Simulation summary

When Zr2CaBaO6 in P4/mmm (initial symmetry P4/mmm, configuration 1) is calculated with DFT (PBE), the calculated band gap is 3.27 eV.
When YSc2In2N5 in I4mm is calculated with vdW-DF-C09, the calculated band gap is 0.55 eV.
When GeSi5C6 in P3m1 is calculated with DFT (PBEsol), the calculated band gap is 1.65 eV.
When GaInCu2O4 in P-3m1 is calculated with DFT-LDA, the calculated band gap is 0.30 eV.